{"compound": "(111) surface of silicon with every outermost atom terminated by a single fluorine atom", "system": "etch step (*Si)SiF3 + H2O(g) → *SiH + SiF3(OH)(g) (H2O breaking the last Si-Si back bond; once the site has reacted with 2 F2), 1.15 nm² supercell", "method": "rev-vdW-DF2//r²SCAN+rVV10", "remark": "not checked against measurements; an adsorbed atom starts beneath the surface; may include the relief of strain in an etched pit; other bonds change too", "reaction energy (from the separated reactants to the separated products) [eV]": -1.46, "reaction energy (from the separated reactants to the adsorbed products, before desorption) [eV]": -1.84, "desorption energy of the gaseous product [eV]": 0.38}